Simulation summary

Compound  Space group  System  Functional  Specific surface energy [J/m^2]
orthorhombic Hf2CuSi4(171)  #63  -  r²SCAN  1.8
tetragonal CuGa2AsTe2(001)  #119  -  r²SCAN  0.4
rhombohedral Sb2SeCl(0001)  #166  -  r²SCAN+rVV10  0.1
tetragonal PbDy2O2(001)  #139  -  r²SCAN  1.2
hexagonal WAl5(20-21)  #182  -  r²SCAN  1.7
rhombohedral Sb2TeI(0001)  #166  -  r²SCAN+rVV10  0.1
HfGe2  P6222  (10-10) surface  r²SCAN  1.4
orthorhombic YMg2In3(151)  #65  -  r²SCAN  0.9
LaNiSi2  Cmcm  (101) surface, no spin  r²SCAN  1.4
rhombohedral AlVO3(0001)  #148  -  r²SCAN  1.7
Co4GaGe3  R3  (01-12) surface  r²SCAN  1.4
monoclinic La2Zr2O7(132)  #12  -  r²SCAN  1.0
orthorhombic LaPdCd2(131)  #63  -  r²SCAN+rVV10  1.2
Pb2YSbO6  C2/c  (112) surface  r²SCAN  1.0
monoclinic InNb3O9(10-2)  #4  -  r²SCAN+rVV10  1.0
C11b Hf2Cu(107)  -  -  r²SCAN  2.1
hexagonal Nb4SiC3(10-12)  #194  -  r²SCAN  2.2
tetragonal Pd5CuIn2(113)  #123  -  r²SCAN  1.4
orthorhombic Rb2PdO2(001)  #71  -  r²SCAN  0.4
orthorhombic Y2AlGe3(001)  #62  -  PBEsol  1.1
tetragonal Hf2Zn(103)  #139  -  r²SCAN+rVV10  2.1
ScAsS  P4/nmm  (101) surface  r²SCAN+rVV10  0.8
orthorhombic ordered Sr0.5Ca0.5TiO3(110)  #63  -  r²SCAN  1.2
MnTi3Se6  R-3  (0001) surface  r²SCAN  0.4